Within r2SCAN+rVV10//rev-vdW-DF2, Ni(acac) adsorbed on Ni/Si-terminated NiSi(111) (acac: acetylacetonate) (remark: the same calculation in rev-vdW-DF2 missed its lab check) is found to have a formation energy ΔEf with respect to solid nickel and gaseous CH4, H2O and H2 of 3.33 eV.
The reaction Ru(tmm)(CO)3 → Ru(tmm)(CO)2* + CO* (Ru(tmm)(CO)3 = tricarbonyl(trimethylenemethane)ruthenium) at a full inhibitor layer of (dimethylamino)trimethylsilane (bound by SiMe3(NMe2) → SiC5H14N* + ½ H2; 1.8 per nm²), less one molecule per cell, on bare Pt(111) surface (1.67 nm² supercell) was studied in r2SCAN+rVV10 (remark: not checked against measurements), where its transition-state energy referenced to the reactants at infinite separation equals -3.82 eV, its activation energy from the adsorbed state equals 0.26 eV, its ΔETS = ETS(with inhibitor) − ETS(without inhibitor), best site on each surface equals -0.12 eV and its reaction energy to the adsorbed products, relative to the separated reactants equals -4.12 eV.
Within LAK on r2SCAN geometries, an In atom (bonded to 6 O; 3.76 Å from the defect) at interstitial H (charge -1; as a hydroxyl; nearest metals Zn at 2.4 Å, Ga at 2.4 Å, Zn at 2.7 Å, In at 3.1 Å and In at 3.3 Å) in amorphous InGaZnO4 (remark: such values missed their lab check, which had only other elements; a learned potential made the glass; metals trap two of the electrons, and in HSE06 such forms are almost never as stable as charge +1; includes a lasting rearrangement of the glass) is found to have a ¹¹⁵In quadrupole coupling C_Q (eQV_zz/h) of -261 MHz.
Within harmonic transition-state theory on rev-vdW-DF2, the surface reaction CH3C(CH)N_ads → CH3CN_ads + CH_ads over Ni(111) (remark: this method missed its lab check on barriers) is found to have a log10(k1/s⁻¹), forward step, T = 200 °C of 3.8, a log10(k1/s⁻¹), forward step, T = 300 °C of 5.5, a log10(k1/s⁻¹), forward step, T = 400 °C of 6.7 and a common logarithm of the rate constant of the back reaction in s⁻¹ per site, at 300 °C and unit coverages of 3.6.